When an I atom occupying a S lattice site (site 2 of 3) in trigonal Pb₆S₅Se in P3̄m1 (substitution level 1/15) is calculated with r2SCAN, the a-axis lattice constant is 4.271 Å, the lattice constant c is 21.10 Å, the doped-site bond distance d_avg, averaged over the 6 nearest neighbours is 3.312 Å and the change in cell volume per atom is 2.357 %.
When Hf substituting for Ca in Ba2CaMg3 in P4/mmm (1 in 4) is calculated with HSE06, the ΔE_sub is 1.50 eV.
When the (100) surface of Rh2In2Sn in P4/mbm (3.5 Å film) is calculated with PBEsol, the surface energy γ is 1.39 J m-2.
When a Mn atom occupying a Ge lattice site in beta-MoGe₂ (substitution level 1/18) is calculated with HSE06, the ΔE_sub is 0.86 eV.
We ran r2SCAN on In substituting for Au in AuAg3 in I4/mmm (1 in 8) and found that its density of states N(E) averaged over approximately E_F ± 0.4 eV is 0.257 states/eV per atom.
We ran GW (G₀W₀@r²SCAN) on a (001)-oriented surface of cubic CdZrF₆ in Fm3̄m (film thickness 8.4 Å) and found that its computed band gap is 10.16 eV.
When a (100)-oriented surface of monoclinic Ti₂Pt₃Zn in C2/m (film thickness 8.2 Å) is calculated with r²SCAN+rVV10, the computed band gap is 0.00 eV.
When the (110) surface of Ti4NiZn in P4/mmm (6.3 Å film) is calculated with r²SCAN+rVV10 (remark: doubtful: it includes the strain energy of another functional's geometry), the surface energy γ is 2.14 J m-2.